Computed values

Within HSE06 ΔSCF on r2SCAN+rVV10 geometries, a C atom (in a molecule with no bond to the surface; bonded to N and 3 C; one of 2 alike) of intact adsorbed W(NtBu)2(NMe2)2 on α-cristobalite SiO$_2$(101) surface with 2.4 OSi(CH3)3 and 2.4 OH groups per nm² (θ = 0.61 nm⁻²) (remark: not checked against measurements; one of several forms of this termination) is found to have a core-level C 1s binding-energy shift (relative to C bonded to N and 3 C in gaseous W(NtBu)2(NMe2)2) of -0.58 eV.